Computed values

With r2SCAN+rVV10, we obtain for a surface Co atom (bonded to 7 Si, and to Hf of the adsorbate; 0.5 Å below the adsorbate-free surface's top heavy atom) beside intact adsorbed HfCl4 on bare CoSi2(111), ending in a Si-Co-Si trilayer (coverage 0.91 per nm²) (remark: at best metastable, as a reacted form is lower) a shortest Co–Si bond length of 2.24 angstrom, a longest Co–Si bond of 2.44 angstrom and a bond length between surface Co and adsorbate Hf of 2.63 angstrom.